clean W(110) surface versus an a-HfO2 surface with 6.7 OH groups per nm², initial uptake of tetrakis(dimethylamido)hafnium after the inhibitor hexamethyldisilazane (100 Pa; a full layer wherever it stays), precursor at 10 Pa; transition-state theory on r2SCAN+rVV10 (no better than guessing on published processes) (remark: this method missed its lab check on sticking probabilities; first steps on ideal surfaces, not a film's selectivity; one patch of a glass that a learned potential made; this approach missed its lab check on selectivity); log10 of the uptake rate on W(110) over that on HfO2 (150 °C) -11.0; log10 of the uptake rate on W(110) over that on HfO2 (250 °C) -11.0; log10 of the uptake rate on W(110) over that on HfO2 (350 °C) -10.9